| formula | symmetry | system | method | result |
|---|---|---|---|---|
| Mg5ZnO6 | Amm2, No. 38 | sodium at the magnesium position (NaMg) (site 3 of 5), 1 in 20 | PBEsol | calculated largest Eg near the Fermi energy 2.444 eV; calculated energy gap between occupied and unoccupied states 0.000 eV |
| Al2PAs | R3m, No. 160 | neutral lithium at an interstitial site (Li_{i}), 28-atom cell, from the pure elements | PBEsol | E_f 0.20 eV |